DFT results

crystal & symmetry & system & functional & result \\
\hline
Ge$_3$SiO$_8$ & P2, no. 3 & - & HSE06@PBE & calculated minimum vertical band gap 4.375 eV \\
Cs$_2$LiBiBr$_6$ & Fm$\bar{3}$m, no. 225 & +1% axial strain in the [111] direction & PBE+D3 & average volume per atom 36 Å³/atom \\